Within r2SCAN+rVV10, the (110) surface of MgGa2I8 in C2/m is found to have a surface energy of 0.09 J m⁻².
Within DFT (r2SCAN), the (11-23) Cd6Ag8Pd3Ba2 surface in R-3m is found to have a surface energy of 0.81 J m⁻².
Within DFT (r2SCAN), the (0001) NiCu2Ge surface in P-3m1 is found to have a surface energy of 1.05 J m⁻².
the (10-11) C49O surface in R3m was studied in DFT (r2SCAN) (remark: may be polar), where its surface energy equals 3.76 J m⁻².